Computed values

TiCo3O5 in C2 / r2SCAN+U / formation energy per atom: -1.83 eV/atom
Mn2Pt3C6N6 in R-3 / DFT (PBEsol) / formation energy per atom: 0.23 eV/atom
ZnTl2F8 in C2/m / r2SCAN+rVV10 / formation energy per atom: -2.19 eV/atom
YCs3F6 in I4/mmm / hybrid DFT (HSE06) / formation energy per atom: -3.37 eV/atom
Be2FeZr in R-3m, spin-unpolarized / DFT (r2SCAN) / formation energy per atom: -0.02 eV/atom
VDyO3 in Pnma / r2SCAN+U / formation energy per atom: -3.32 eV/atom
Y3SiBi2 in Cmcm / DFT (r2SCAN) / formation energy per atom: -0.94 eV/atom
Tb2S3 in Cmcm / DFT (r2SCAN) / formation energy per atom: -2.39 eV/atom
TiLaI6 in R3 / r2SCAN+rVV10 / formation energy per atom: -1.30 eV/atom
BiCs3 in P213 / DFT (PBE) / formation energy per atom: -0.33 eV/atom
TlNa4Cl5 in I4/m / r2SCAN+rVV10 / formation energy per atom: -1.91 eV/atom
SrMnCl4 in I41/a / r2SCAN+U / formation energy per atom: -2.22 eV/atom
LaMgPt2Si in P4/nmm / DFT (PBE) / formation energy per atom: -0.99 eV/atom
GaRbO2 in Cmce / DFT (r2SCAN) / formation energy per atom: -1.99 eV/atom
BiSrLi in P63/mmc / r2SCAN+rVV10 / formation energy per atom: -1.00 eV/atom
AgICl8 in C2/c / DFT (PBE) / formation energy per atom: -0.21 eV/atom